AuNi2ZnN (P4/mmm)
functional: PET-OMat-S (machine-learned potential)
formation energy from the elements: 0.0 eV per atom